When a surface O atom (bonded to Si, and to Ta of the adsorbate; level with the adsorbate-free surface's top heavy atom) beside the adsorbed product of the step O-Ta(NMe2)4* + H → O-Ta(NMe2)3* + HNMe2 (earlier: Ta(NMe2)5 binds at O-H and loses NMe2 as HNMe2) on SiO2(101) (α-cristobalite, single SiOH: 4.9 nm⁻²) (surface coverage 0.61 nm⁻²) is calculated with r2SCAN ΔSCF on r2SCAN+rVV10 geometries (remark: its lab check passed, but had no case like this; the product may have lower forms), the core-level O 1s binding energy (from the vacuum level of the adsorbate-free surface, calibrated to one measured line) is 536.68 eV, the core-level O 1s binding-energy shift (relative to the substrate's own line) is -1.29 eV, the initial-state part of the O 1s shift (relative to the substrate's own line) is -0.51 eV and the final-state (screening) part of the O 1s shift (relative to the substrate's own line) is -0.78 eV.